Calculated properties

With ωB97M-V/SMD//B3LYP-D4, we obtain for the 2nd TS of Sn-O scission in SnO₂ wet etching (etchant HF, water solvent, cluster model SnF₃-OSn(OH)₃) (3 further explicit waters, etchant at 1 mol/L, a path on which the metal first binds the new group; at this point: Sn-O breaks) an intrinsic atomic orbital charge on the central Sn of 2.17 e and an intrinsic atomic orbital charge on the leaving O of -0.93 e.